amorphous InGaZnO4, Ga atom (bonded to 4 O at 1.81 to 1.88 Å), defect-free, quenched sample 4 / LAK on r2SCAN geometries (remark: such values missed their lab check; a learned potential made the glass; the sign means little, as η is near 1) / quadrupole coupling C_Q of ⁷¹Ga 15.8 MHz